compound, symmetry, functional, result
orthorhombic Cs2NaCaBr5, No. 36, r2SCAN+rVV10 shifted to the HSE06 gap, na(589 nm) 1.73; refractive index at 589 nm for light polarized along b 1.74; refractive index along the c axis at 589 nm 1.72
orthorhombic Ba5Ga4Se10, No. 42, r2SCAN+rVV10, average QTAIM charge of Ba 1.47 e; average QTAIM charge of Ga 0.90 e; average QTAIM charge of Se -1.10 e
monoclinic VP2O7, No. 14, r2SCAN+U, depth of the opposite-spin VBM below the overall VBM 1.13 eV; absolute difference between majority- and minority-spin CBM energies 0.80 eV
tetragonal Sr2TaNb4O9, No. 123, r²SCAN, unscreened Drude plasma energy 3.03 eV; smallest eigenvalue of the unscreened plasma frequency tensor 0.91 eV; lowest plasmon frequency 2.52 eV; interband absorption onset energy 0.65 eV; spectral width of the transmission window above the plasmon 0.00 eV; αs (opaque sample) 62 %